Computed values

With r2SCAN, we obtain for the (110) facet of AgAu₂Zn (P4/mmm, no. 123) (thickness t = 6.3 Å) a γ_surf of 0.96 J/m2. With PBEsol, we obtain for Hf₅Ni₂Ru₄Sc (I4/mmm, no. 139) a longitudinal wave speed cL in a polycrystal of 4.768 km s⁻¹, a polycrystalline transverse sound velocity of 2.460 km s⁻¹ and a ΘD (elastic) of 324.6 K.